Simulation summary

| Formula | Symmetry | Functional | Formation energy referenced to the Fd-3m phases of KAcCl4 and CsAcCl4 [meV atom⁻¹] |
|---|---|---|---|
| Cs3KAc4Cl16 | R-3m | PBEsol | -1.208 |